Computed values

PBEsol gives Au₂VNb₂ [I4/mmm] a formation energy of -0.14 eV per atom.
rev-vdW-DF2 predicts that In₃Se [R-3m] (remark: doubtful: it includes the strain energy of another functional's geometry) has a formation energy of -0.20 eV per atom.
HSE06 predicts that AlInSc₂N₄ [Pmm2] has a formation energy of -1.22 eV per atom.
HSE06 gives Ag₂Sr₂TeSBr₂ [Imma] a formation energy of -1.33 eV per atom.
r2SCAN predicts that Zn₂CuBa [R-3m] has a formation energy of -0.17 eV per atom.
HSE06 predicts that Y2FeAl4Ga2 [I4/mmm] (remark: doubtful) has a formation energy of -0.48 eV per atom.
HSE06+D3(BJ) predicts that VNi2Te3 [P21/m] (remark: doubtful: it includes the strain energy of another functional's geometry) has a formation energy of -0.33 eV per atom.
r2SCAN+D3(BJ) gives CuBa₂LiP₂ [P-6m2] a formation energy of -0.99 eV per atom.